According to r2SCAN on HSE06 geometries, O<sub>i</sub>–Zr<sub>Si</sub> in low quartz (SiO<sub>2</sub>) (charge +1, spin 1/2, about C1 symmetry, nucleus: O with 1 O at 1.31 Å and 1 Si at 1.71 Å, 1.31 Å from the atom with the most spin) (remark: in a test radical the isotropic part was over 25% off the all-electron value) has an isotropic hyperfine parameter a for ¹⁷O of -49.6 MHz and an anisotropic ¹⁷O hyperfine coupling constant b (A∥ = a + 2b) of -60.3 MHz. At the DD-r2SCAN level, La on Hf's site next to Zr on Hf's site in monoclinic HfO2 in P21/c (net spin 2 μB at charge +1 and 1 μB at charge 0) (remark: the host also self-traps holes; such values missed their lab check) shows a vertical photoionization energy for hole emission from charge state +1 of 2.21 eV.